Simulation summary

[r²SCAN+rVV10] La2AcIn [P4/mmm]: V/N = 33.7 Å³/atom
[linear response in PBEsol] BaAgAu [P-6m2]: electron-phonon coupling constant = 0.25
[r²SCAN+rVV10] indium(III) telluride [R-3c]: net spin moment = 0.00 μB/atom
[r²SCAN] LiGa(CN2)2 [C222]: optical permittivity ε_opt = 3.05, frequency of the lowest Γ-point optical mode = 173 cm^-1, max. Gamma-point phonon frequency (incl. LO/TO splitting) = 2283 cm^-1